Simulation summary

With DFT-r2SCAN, we obtain for Zn4Pb2Se4TeS in Cm, monoclinic an E_f of -0.64 eV per atom. With DFT-HSE06, we obtain for SrAu2AlSn in Imm2 an E_f of -0.55 eV per atom. Calculations on AlCo2Ga in Fm-3m with RPA@PBEsol (remark: doubtful: it includes the strain energy of another functional's geometry) yield an E_f of -0.36 eV per atom. Calculations on Sr2Ca4Te3Se3 in C2/m, monoclinic with MS0 yield an E_f of -1.96 eV per atom.